DFT results

Formula; Symmetry; Method; AFQMC correction to E_coh [eV per atom]
zinc-blende BeS; F-43m; AFQMC on cohesion (against r2SCAN); -0.02
AlSiP; P3m1; AFQMC on cohesion (against r2SCAN); 0.09
LiSiBO4; I-4; AFQMC on cohesion (against r2SCAN); 0.01
Be3WN4; Pmc21; AFQMC on cohesion (against r2SCAN); -0.01
chalcopyrite ZnGeAs2; I-42d; AFQMC on cohesion (against r2SCAN+rVV10); -0.15
LiBe4P3; Cm; AFQMC on cohesion (against r2SCAN); -0.06
KMoAsS; R3m; AFQMC on cohesion (against r2SCAN+rVV10); 0.12
NaBaHgSb; P4/nmm; AFQMC on cohesion (against r2SCAN); -0.01